First-principles data

* non-crystalline Ga-Zn oxide of metal composition Ga:Zn = 2:1, Ga atom (bonded to 4 O; 3.33 Å from the defect) at interstitial H (charge -1; as a hydroxyl; nearest metals Ga at 2.4 Å, Zn at 2.5 Å, Zn at 3.1 Å, Ga at 3.1 Å and Zn at 3.2 Å): LAK on r2SCAN geometries (remark: such values missed their lab check; a learned potential made the glass; it may ionize in a larger cell; metals trap two of the electrons) nuclear quadrupole coupling constant C_Q of ⁷¹Ga 29.1 MHz
* N diffusion along the Σ3 (110) twist grain boundary in bcc Mo: RPBE (remark: the same calculation in r2SCAN missed its lab check) ΔE_seg (reference: most stable solute site in bulk Mo, negative = segregation favored) -1.26 eV
* monoclinic zirconium dioxide, manganese at the zirconium position (MnZr), net spin 1 μB at charge +2 and 2 μB at charge +1: r²SCAN (remark: the spin is unsure; may be a broken-symmetry spin state; one charge would lose its carrier to a band; the host also self-traps holes; from an extrapolated curve; such barriers missed their lab check, and real ones can be far lower) classical hole capture barrier at charge +1 from the configuration coordinate diagram 0.27 eV, Marcus hole-capture barrier, q = +1 0.27 eV
* Ga-on-Hf substitutional defect near the amorphous HfO2/amorphous InGaZnO4 heterointerface, 5.9 Å into the amorphous HfO2 from interface 2, at a site bonded to 7 O: HSE (remark: one site in one model) M_tot (spin) for charge state +1 0.00 Bohr magnetons, Ga–O bond length, the shortest bond of the Ga atom, in charge state +1 1.857 Å, atomic charge of Ga in the intrinsic atomic orbital basis, charge state +1 1.04 e
* α-quartz SiO2 [P3221], Ga on Si's site next to interstitial Li, charge +1, spin 1/2, about C1 symmetry, nucleus: Ga with 4 O at 1.74 to 1.93 Å and 1 Li at 2.63 Å, part of the defect, 1.93 Å from the atom with the most spin: HSE (remark: HSE06, which gave the structure, may spread the hole too far; the isotropic part lacks core polarization) ⁶⁹Ga isotropic hyperfine coupling -60.3 MHz, ⁶⁹Ga anisotropic hyperfine parameter b (A∥ = a + 2b) -1.25 MHz
* reaction Ru(cymene)(tmm)* → Ru(cyclo[C(CH(CH3)2)CHCHC(CH2)CHCH])(tmm)* + H* on Ru(0001) precovered with 7.5 NH per nm², 1.59 nm² cell, cymene: p-cymene, tmm: trimethylenemethane: optB88-vdW//rev-vdW-DF2 (remark: the same calculation in rev-vdW-DF2 missed its lab check on clean surfaces' barriers; the layer has a lower arrangement that the search missed; any barrier to entering the layer is left out) apparent activation energy relative to the gas-phase reactant -0.16 eV
* cubic platinum [Fm-3m, no. 225], loosely packed step along the [11-2] direction on the (111) facet, unreconstructed, one layer high, from the vicinal (465) surface with terraces 13.8 Å wide: r2SCAN+rVV10 on rescaled PBEsol geometries (remark: this method missed its lab check; run without spin, though a magnetic state lies lower) E_step per period along the step 651 meV, E_step per unit length 135.0 meV/Å
* bcc tantalum, tantalum-vacancy-assisted migration of tantalum-site zinc, path: the lowest for long-range travel: r²SCAN (remark: a rival form or path lies close; the same calculation in PBEsol missed its lab check) migration volume ΔVm = ∂Em/∂P 0.3 Å3, rate of change of the diffusion barrier with equibiaxial tensile strain in the (110) plane, lowest value over orientations -37 meV/%, dE_m/dε for in-plane biaxial strain, (110) plane (ε > 0 in tension, max. over orientations) 33 meV/%, strain coefficient of the migration energy under uniaxial tension along [100] -1 meV/%
* non-crystalline In-Ga oxide of metal composition In:Ga = 1:5, O atom (bonded to 1 In and 2 Ga; 3.24 Å from the defect) at an O vacancy holding two H (charge +2; as one H on metal and a hydroxyl; the missing O was bonded to 1 In and 2 Ga; nearest metals Ga at 1.8 Å, Ga at 1.9 Å, In at 2.3 Å, Ga at 3.1 Å and Ga at 3.3 Å): LAK on r2SCAN geometries (remark: such values missed their lab check; a learned potential made the glass) electric quadrupole coupling constant C_Q of the O-17 nucleus 4.84 MHz
* wurtzite ZnO [P63mc], Ag on Zn's site next to a vacancy of Zn, net spin 0 μB at charge -1 and 1 μB at charge -2: HSE (-1/-2) charge transition level above the VBM 1.21 eV, (-1/-2) charge transition level below the CBM 1.33 eV
* N on O's site near the interface of amorphous HfO2 on amorphous InGa3Zn2O8, 0.6 Å into the amorphous InGa3Zn2O8 from interface 1, at a site bonded to 1 Ga + 1 Hf + 1 Zn: HSE (remark: one site in one model; includes a wider rearrangement of the stack; not converged with the cell's size; this method missed its lab check) disproportionation energy U_eff for 2 D^q → D^(q+1) + D^(q−1), q = +3 0.44 eV, disproportionation energy U_eff for 2 D^q → D^(q+1) + D^(q−1), q = +2 0.28 eV, disproportionation energy U_eff for 2 D^q → D^(q+1) + D^(q−1), q = +1 0.35 eV, disproportionation energy U_eff for 2 D^q → D^(q+1) + D^(q−1), q = 0 -0.68 eV
* cuprite copper(I) oxide, nitrogen at the oxygen position (NO), net spin 1 μB at charge 0 and 0 μB at charge -1: HISS (remark: this method missed its lab check) (0/-1) charge transition level above the VBM 0.89 eV, (0/-1) charge transition level below the CBM 1.97 eV
* CH2CHCH2/NiAl(100) adlayer system with Al termination, 1.0 nm² cell: optB88-vdW//rev-vdW-DF2 (remark: not checked against measurements) average formation energy per adsorbate at a coverage of 1.0 nm⁻², relative to gas-phase CH4 and H2 1.21 eV, average formation energy per adsorbate at a coverage of 2.0 nm⁻², relative to gas-phase CH4 and H2 1.27 eV, average formation energy per adsorbate at a coverage of 3.0 nm⁻², relative to gas-phase CH4 and H2 1.35 eV, average formation energy per adsorbate at a coverage of 4.0 nm⁻², relative to gas-phase CH4 and H2 1.44 eV, average formation energy per adsorbate at a coverage of 5.0 nm⁻², relative to gas-phase CH4 and H2 1.82 eV, average formation energy per adsorbate at a coverage of 6.0 nm⁻², relative to gas-phase CH4 and H2 2.16 eV
* acid hydrolysis of the Ge–Si bond in the SiGe cluster model GeH(SiH3)2-SiH3 by aqueous H3O⁺, 3 further explicit waters, etchant at 1 mol/L, direct path with no adduct: ωB97M-V/SMD//B3LYP-D4 (remark: this method missed its lab check; the change with temperature is unreliable; ωB97M-V's barriers for Ge and SiGe are far above those from measured etch rates) ΔG‡ at 80 °C (maximum rise in G from the reactants or any prior minimum) 218.5 kJ/mol, log₁₀(k_TST/s⁻¹) per bond (80 °C, [etchant] = 1 M) -19.4, ΔG‡ at 160 °C (maximum rise in G from the reactants or any prior minimum) 232.7 kJ/mol, log₁₀(k_TST/s⁻¹) per bond (160 °C, [etchant] = 1 M) -15.1
* polar orthorhombic (Pca21) HfO2 with Ca on 6.25% of the cation sites and compensating vacancies on 3.12% of the O sites, (001) film at 0% biaxial strain, one quasi-random Hf30Ca2O62 cell, uniform polarization reversal with the polar and spacer layers swapping roles: r2SCAN+rVV10 (remark: not checked against measurements) polarisation switching barrier 71.5 meV per formula unit, end-point energy difference of the switching path (final minus initial) at fixed dopant arrangement 44.2 meV per formula unit, spontaneous polarization Ps (half the switched charge along c) 47.0 μC cm⁻²
* non-crystalline In-Zn oxide of metal composition In:Zn = 1:2, Zn atom (bonded to 4 O; 3.93 Å from the defect) at an O vacancy with two H 4.1 and 4.2 Å away (charge 0; as two H on metals; the missing O was bonded to 4 In; the metals nearest to the vacant site are In at 2.3 Å, In at 2.6 Å, In at 2.6 Å, In at 2.8 Å and Zn at 3.0 Å): r²SCAN (remark: such values missed their lab check; a learned potential made the glass) ⁶⁷Zn C_Q 22.5 MHz, η (EFG) 0.89
* hexagonal cadmium selenide [P6_3mc, no. 186], interstitial sodium atom at an I₂-type stacking fault on (0001), charge +1, relative to its lowest site in the bulk on the polar fault's lower-energy side: HSE06 on r2SCAN geometries (VASP) (remark: not checked against measurements; uncertain by about 0.01 eV from the potential step across the fault) site energy E_site for a position adjacent to 4 Cd and 6 Se, offset 2.2 Å from the middle of the fault toward the anion-polar face 0.274 eV, site energy E_site for a position adjacent to 6 Se and 3 Cd, offset 5.5 Å from the middle of the fault toward the anion-polar face -0.001 eV
* interstitial O in the near-interface region of the Al2O3/GaN(0001) system, 0.0 Å into the GaN from interface 2, the N face, (000-1), of GaN against Al2O3, bonded to 3 Ga at charge +2, bonded to 3 Al at charge -2: HSE (remark: one site in one model; a metastable level; includes a wider rearrangement of the stack; the defect moves or rebonds away from this site; its depth differs with its charge; this method missed its lab check; includes rebonding) vertical charge transition level above the GaN VBM (charge +1 → 0) 3.31 eV, ionic relaxation energy in charge state 0 after a vertical transition from charge state +1 2.36 eV, vertical charge transition level above the GaN VBM (charge 0 → +1) -0.14 eV, ionic relaxation energy in charge state +1 after a vertical transition from charge state 0 1.10 eV, configuration-coordinate difference ΔQ between the +1 and 0 charge states 22.0 amu^½ Å
* wz-GaN:Zn,Hf with 8.33% Zn and 8.33% Hf as percentages of all cation sites, (0001) film at -2% biaxial strain, one quasi-random Ga40Zn4Hf4N48 cell, lowest unconstrained path found for polarization reversal in 48 formula units: GGA-PBEsol (remark: not checked against measurements) polarisation switching barrier 108.8 meV per formula unit
* reaction SiH2I2* → SiH2I* + I* on Si-terminated NbSi2(10-12) precovered with 3.9 N(CH3)2 per nm², 1.53 nm² cell: harmonic transition-state theory on optB88-vdW//rev-vdW-DF2 (remark: the same calculation in rev-vdW-DF2 missed its lab check on clean surfaces' barriers; the layer rearranges into a higher form than its reference, and a lower one may exist; any barrier to entering the layer is left out; only an estimate, as no saddle converged) log10 of the reactive uptake coefficient at 300 °C, excluding site blocking by the layer -7.8
* the reaction AlHI* → AlH* + I* on Al-terminated Ni2Al3(10-11): rev-vdW-DF2 (remark: the saddle has no imaginary mode on a rigid slab) aluminum-iodine distance in the activated complex (bond being broken) 2.98 Å, net Bader charge on the adsorbate in the activated complex -0.89 e, ZPE(TS) − ZPE(reactant state) -0.01 eV
* ordered Hf0.5Zr0.5O2 [Pc, no. 7], aluminum–tungsten complex (AlHf–WHf), an ordered alloy, in its lowest form at each charge: r²SCAN (remark: not checked against measurements) minimum eigenvalue of the elastic dipole tensor P(q = +1), electron chemical potential at the VBM (positive for a defect that expands the host) -16.4 eV, middle eigenvalue of the elastic dipole tensor, charge state +1, EF at the valence band maximum (positive for lattice expansion) -14.0 eV, largest principal value of the elastic dipole tensor in charge state +1 with the Fermi level at the VBM (positive for lattice expansion) 0.2 eV
* 4H-SiC [P63mc], Cl on C's site next to vanadium (V, which isn't a vacancy) on Si's site, 4H polytype, charge 0, spin 1, on the quasi-cubic site of C and the quasi-cubic site of Si, about Cs symmetry, nucleus: C with 3 Si at 1.84 Å and 1 V at 1.98 Å, 1.98 Å from the atom with the most spin, mean of 3 alike: r2SCAN on HSE06 geometries local spin population from Voronoi analysis 0.003 electrons
* interstitial H near the interface of SiO2 on relaxed Si0.25Ge0.75(001), 1.5 Å into the amorphous SiO2 from interface 2, bonded to 1 O at charge +1, bonded to 1 Si at charge -1, Fermi level at the VBM of Si0.25Ge0.75, against H2 molecules: HSE (remark: one site in one model; not checked against measurements) formation energy (q = +1) 0.99 eV